When a surface Al atom (bonded to 3 O, and to Cl of the adsorbate; 0.7 Å above the adsorbate-free surface's top heavy atom; one of 2 alike) beside reacted BCl3 (split into BCl2 (on Al and O) and Cl (on Al)) on clean α-Al$_{2}$O$_{3}$(0001) surface (coverage 0.73 per nm²) is calculated with r2SCAN ΔSCF on r2SCAN+rVV10 geometries (remark: its lab check passed, but had no case like this; other products may be lower), the core-level Al 2p3/2 binding-energy shift (relative to the substrate's own line) is -0.03 eV, the initial-state part of the Al 2p3/2 shift (relative to the substrate's own line) is -0.36 eV and the final-state (screening) part of the Al 2p3/2 shift (relative to the substrate's own line) is 0.33 eV.